Computed values

Task: estimate the HISS result for Cd5S2Se2Te (R3m).
Answer: atomic volume 28 Å³ per atom